compound, space group, case, method, isotropic hyperfine parameter A_iso of ¹⁴N [MHz], ¹⁴N anisotropic hyperfine constant b (A∥ = a + 2b) [MHz], e²Qq/h (¹⁴N) [MHz], spin density integrated over the atom's Voronoi cell [electrons]
wurtzite aluminum nitride, "P63mc, No. 186", "cobalt substitutional on aluminum (Co_Al), charge +1, spin 5/2, about C3v symmetry, nucleus: N with 4 Al at 1.89 Å, 4.74 Å from the atom with the most spin, mean of 9 alike", DD-PBE0 on HSE06 geometries, 0.28, 0.20, 0.12, 0.013
wurtzite gallium nitride, -, "pair made of an indium substitutional on gallium and a vacant gallium site (In_Ga–Va_Ga), charge -2, spin 1/2, about Cs symmetry, nucleus: N with 2 Ga at 1.90 Å and 1 In at 2.07 Å, with the most spin", PBEsol on HSE06 geometries, 24.6, 25.9, 1.89, 0.570
h-BN, P63/mmc, "B on N's site next to Si on B's site, at the measured lattice, charge 0, spin 1/2, about Cs symmetry, nucleus: N with 3 B at 1.43 to 1.46 Å, 2.73 Å from the atom with the most spin, mean of 2 alike", PBEsol on HSE06 geometries, -0.42, 0.92, 0.46, 0.017